Computed values

[r2SCAN meta-GGA] CrPt4CuGa2 in P4/mmm: theoretical bandgap = 0.00 eV
[r2SCAN+rVV10] C₁₆H₁₄O₄S₂ in P1̄: energy above the hull (EAH) = 192 meV atom⁻¹, cohesion energy = 5.04 eV/atom, ρ = 1.53 g/cm³
[r2SCAN+rVV10] La₂Ru in C2/m: Drude plasma frequency = 2.53 eV, Fermi velocity v_F (rms) = 3.41 ×10⁵ m/s, resistivity–mean free path product (ρλ) = 28.1 ×10⁻¹⁶ Ω m², lowest plasma frequency ω_p = 2.08 eV, ω_p,max = 2.91 eV, ρλ along the most favorable axis = 21.8 ×10⁻¹⁶ Ω m²
[r2SCAN meta-GGA] BaMg₂InGa in I4mm: ΔH_f = -0.40 eV/atom